Crystal; System; Theory; Remark; log10 of the gas-surface reaction rate in s⁻¹ per free site at a reactant gas pressure of 1 Torr and 300 °C; log10 of the gas-surface reaction rate in s⁻¹ per free site at a reactant gas pressure of 1 Torr and 400 °C; log10 of the gas-surface reaction rate in s⁻¹ per free site at a reactant gas pressure of 1 Torr and 500 °C
clean 2×1 Ge(001) with all top-layer sites occupied by silicon; "reaction SiHCl3(g) → SiHCl2* + Cl* (dissociative adsorption; the two halves go to facing atoms of two dimer rows) at whichever two nearby dimer atoms give the lowest path (bare Si and bare Si), surface cell area 2.56 nm²"; transition-state theory on RPBE//r2SCAN+rVV10; "r2SCAN+rVV10 missed its lab check on barriers; a barrierless path may exist"; -6.1; -5.0; -4.2